| compound | symmetry | case | theory | remark | result |
|---|---|---|---|---|---|
| CHCH2NH2 on the mixed cobalt/silicon-terminated CoSi2 (110) surface | - | - | r2SCAN+rVV10//rev-vdW-DF2 | the same calculation in rev-vdW-DF2 missed its lab check | formation energy E_f with respect to gaseous CH4, NH3 and H2 1.05 eV |
| wurtzite AlN | P63mc | Be substitutional on Al paired with a Mg substitutional on Al, charge 0, spin 1, about C1 symmetry, nucleus: Mg with 4 N at 1.99 to 2.21 Å, part of the defect, 3.8 Å from the atom with the most spin | hybrid DFT (HSE06) | the isotropic part lacks core polarization | A_iso(²⁵Mg) 2.17 MHz; anisotropic ²⁵Mg hyperfine coupling constant b (A∥ = a + 2b) -1.13 MHz |
| decomposition of Co(CO)3(NO)* to Co(CO)3* + NO* on the (110) face of CoAl terminated by both aluminum and cobalt and carrying 14.3 Al adatoms per square nanometer | - | 0.91 nm² cell | rev-vdW-DF2 | this method missed its lab check on clean surfaces' barriers; the surface itself rearranges; only an estimate, as no saddle converged; the clean surface's value is doubtful | ΔEa,app (covered − clean), with gas-phase reference states 0.24 eV |
| otherwise clean GaP(110) | - | reaction AsH3(g) + CH3* → AsH2* + CH4(g) (exchange with a surface group; the molecule's H atom bonds to the surface group's C atom, and the rest of the molecule stays on the surface) at a surface Ga atom, a neighbouring P bears H, 1.25 nm² cell | transition-state theory on rev-vdW-DF2//r2SCAN+rVV10 | not checked against measurements | log_10 r for barrier crossing from the gas phase (r in s⁻¹ per unoccupied site, p = 1 Torr, T = 400 °C) -1.4; log_10 r for barrier crossing from the gas phase (r in s⁻¹ per unoccupied site, p = 1 Torr, T = 550 °C) -0.8; log_10 r for barrier crossing from the gas phase (r in s⁻¹ per unoccupied site, p = 1 Torr, T = 700 °C) -0.4; log10(k/s⁻¹) from the adsorbed state at 400 °C 4.6; log10(k/s⁻¹) from the adsorbed state at 550 °C 5.9; log10(k/s⁻¹) from the adsorbed state at 700 °C 6.8 |
| zincblende Ge0.5Si0.5 | - | S substitutional on Ge, ordered model, neutral, 1e20 defects/cm³ | PBEsol (partly with r2SCAN force constants) + T-matrix and Boltzmann transport | the same calculation in r2SCAN missed its lab check; rough, as its electronic state depends on the k-points; the real, disordered material conducts heat much less well; the force constants are rough | phonon heat conductivity at a temperature of 200 K 34.9 W m-1 K-1; phonon heat conductivity at a temperature of 400 K 22.5 W m-1 K-1; phonon heat conductivity at a temperature of 600 K 17.3 W m-1 K-1 |
| Ru(0001) (clean) | - | loss peak (mostly the symmetric C-H stretch of CH2 bonded to C and Zn) in the infrared difference spectrum (after less before, reacting groups only, field normal to the surface, 20 cm-1 line width) of the step ZnEt* → Zn* + Et* (earlier: ZnEt2 dissociates at its bond to Et), 1.0 nm² cell | r2SCAN+rVV10 | such values missed their lab check in r2SCAN+rVV10; the product may have lower forms | harmonic frequency 3010 cm⁻¹ |
| amorphous phase of In-Ga-Zn-O with 4:2:3 cation stoichiometry | - | O atom (bonded to 3 In and 1 Zn; 3.07 Å from the defect) at an O vacancy holding one H (charge -1; as H on metal; the missing O was bonded to 1 In, 1 Ga and 2 Zn; nearest metals Zn at 1.6 Å, Ga at 1.7 Å, Zn at 2.0 Å, In at 2.6 Å and Zn at 3.2 Å) | DFT (r2SCAN) | such values missed their lab check; a learned potential made the glass; it may ionize in a larger cell; metals trap two of the electrons, and in HSE06 such forms are almost never as stable as charge +1 | C_Q(¹⁷O) 2.61 MHz; electric-field-gradient (EFG) asymmetry η 0.61 |
| clean monoclinic ZrO2(-111) | - | ordered monolayer of the phosphonic acid C11H26NO3P (R-PO(OH)2 → RPO3H* + H*, R = 11-aminoundecyl, H* on a surface anion) | rev-vdW-DF2 | not checked against measurements; a small difference, which magnifies errors; at one density or more, a proton has passed between the heads, so the equation gives their average form; at one density or more, protons moved, so the layer isn't quite the equation's product | reaction energy per additional molecule as coverage goes from 2.25 to 4.51 nm⁻² (negative if favourable) -2.7 eV |
| amorphous Ga-Zn-O with Ga:Zn = 2:1 | - | O atom (bonded to 3 Ga at 1.87 to 2.01 Å), defect-free, quenched sample 6 | DFT (r2SCAN) | such values missed their lab check; a learned potential made the glass | C_Q(¹⁷O) 5.17 MHz; electric-field-gradient (EFG) asymmetry η 0.69 |
| 4H-SiC | P63mc | Nb on Si's site, 4H polytype, charge -1, spin 1, on the quasi-cubic site of Si, about C3v symmetry, nucleus: Si with 4 C at 1.88 to 1.90 Å, 4.52 Å from the atom with the most spin, mean of 3 alike | hybrid DFT (HSE06) | - | atomic spin population (Voronoi partitioning) 0.002 electrons |
| amorphous SiO2 surface model (OH coverage = 4.1 nm⁻²) | - | band of the bend of OH bonded to Si (mixed with the motion of the slab's own bonds; the 2nd highest in wavenumber of 3 such; one mode per cell) at the reacting site after the step O-H* + O-MoCl4* → (O)2MoCl3* + HCl (earlier: MoCl5 binds at O-H and loses Cl as HCl), 1.5 nm² cell | rev-vdW-DF2 | such values missed their lab check in r2SCAN+rVV10; one small patch, and a learned potential made the glass; another conformer than in r2SCAN+rVV10; the product may have lower forms | harmonic frequency 834 cm⁻¹ |
| Ni (100) surface, no adsorbates | - | etch step CH3F(g) → CH3 (on 2 Ni) + F (on 2 Ni) (CH3F breaking its C-F bond), 0.96 nm² cell | r2SCAN+rVV10 | - | r(F-C) at the TS, bond broken 1.96 Å; lower bound on the imaginary frequency of the transition state 517 cm⁻¹ |